In experiments on undoped As2Se3 (amorphous), the optical gap is 1.8 eV (300 K, optical absorption). DFT-HSE06 predicts that a neutral vacant Se site (Va_Se) (site 3 of 3) in As2Se3 (space group C2/m) (30-atom cell) has a calculated largest energy gap near the Fermi level of 1.066 eV and a calculated energy separation between the highest filled and lowest empty states of 1.066 eV.